Calculated properties

* Nb3Ta2W3 (Immm): r²SCAN+SOC DOS near E_F (about ±0.2 eV) 0.830 states/eV per atom
* Y3MnAl3Si2 (No. 189): MS2 DOS near E_F (about ±0.2 eV) 0.434 states/eV per atom, near-E_F spin polarization -33.09 %, max. atomic spin moment m_s 2.582 μB
* Sr2Au4AgSn3 (P-4m2), -1% biaxial strain in the (001) plane: PBEsol DOS near E_F (about ±0.2 eV) 0.372 states/eV per atom, strain energy E_s 1.044 meV atom⁻¹, mean in-plane stress σ_∥ (positive = tensile) -0.626 GPa
* TiMo5Ge2 (No. 115), at 12 GPa: LDA DOS near E_F (about ±0.2 eV) 0.449 states/eV per atom
* Sr4Au3Sb (I4/mmm), +2% biaxial strain in the (001) plane, other dimensions held: mTASK DOS near E_F (about ±0.2 eV) 0.455 states/eV per atom
* NiO (Fm-3m): revTPSS (remark: not the ground state) DOS near E_F (about ±0.2 eV) 0.211 states/eV per atom, mean magnitude of the group velocity on the Fermi surface 2.293 10⁵ m/s, near-E_F spin polarization 38.84 %, max. atomic spin moment m_s 1.632 μB; vs experimental value: ordered moment 1.8 μB (for Ni, antiferromagnetic)
* Ti2VSSe5 (No. 156): r²SCAN+SOC DOS near E_F (about ±0.2 eV) 0.348 states/eV per atom, max. atomic spin moment m_s 1.371 μB, maximum on-site orbital magnetic moment (absolute value) 0.023 μB
* Co5Ir (No. 123), -0.5% biaxial strain in the (001) plane: OFR2 DOS near E_F (about ±0.2 eV) 1.231 states/eV per atom, near-E_F spin polarization -44.29 %, max. atomic spin moment m_s 1.742 μB
* silver aluminum selenide (No. 160): PBEsol+D3(BJ) DOS near E_F (about ±0.2 eV) 0.129 states/eV per atom
* Y2Zn2Tl (No. 127): HSE06 (remark: doubtful) DOS near E_F (about ±0.2 eV) 0.487 states/eV per atom
* Hf3VC3N (No. 8), on the lattice of Ti3VC3N: PBEsol DOS near E_F (about ±0.2 eV) 0.220 states/eV per atom
* L12 TaCo3 (Pm-3m), +3% uniaxial strain along [111]: PBEsol DOS near E_F (about ±0.2 eV) 1.043 states/eV per atom, mean magnitude of the group velocity on the Fermi surface 2.433 10⁵ m/s, strain energy E_s 14.15 meV atom⁻¹, tension-positive uniaxial stress 12.93 GPa
* Fe3Ir (Immm): TM DOS near E_F (about ±0.2 eV) 0.646 states/eV per atom, mean magnitude of the group velocity on the Fermi surface 3.799 10⁵ m/s, near-E_F spin polarization 1.09 %, max. atomic spin moment m_s 2.776 μB
* Rh4Co5Ni (No. 187): BEEF-vdW DOS near E_F (about ±0.2 eV) 1.250 states/eV per atom, near-E_F spin polarization -14.61 %, max. atomic spin moment m_s 1.779 μB
* Hf2PdNiSi4 (Pm): LDA DOS near E_F (about ±0.2 eV) 0.521 states/eV per atom
* La2NiSnO6 (No. 123), at 4.5 GPa: LDA DOS near E_F (about ±0.2 eV) 0.150 states/eV per atom, near-E_F spin polarization 1.95 %, max. atomic spin moment m_s 0.453 μB
* PdAu2Sn4 (No. 166): vdW-DF-C09 DOS near E_F (about ±0.2 eV) 0.424 states/eV per atom
* W2Ru5Cu (Amm2): LDA DOS near E_F (about ±0.2 eV) 0.813 states/eV per atom
* VAg2 (Immm): PBEsol+SOC (remark: not the ground state; doubtful) DOS near E_F (about ±0.2 eV) 1.143 states/eV per atom
* Ag9Cu (No. 83): r²SCAN+D4 DOS near E_F (about ±0.2 eV) 0.261 states/eV per atom
* IrPtPd4Au2 (No. 139): PBEsol (remark: doubtful: the average over energy may be far from the value at the Fermi level itself, and can even change the other way) DOS near E_F (about ±0.2 eV) 1.282 states/eV per atom
* Ca2IrO4 (I4/mmm): WC DOS near E_F (about ±0.2 eV) 0.511 states/eV per atom
* RuBi2 (No. 12): HSE06 DOS near E_F (about ±0.2 eV) 0.468 states/eV per atom
* LaPdSn2 (No. 129): optPBE-vdW DOS near E_F (about ±0.2 eV) 0.676 states/eV per atom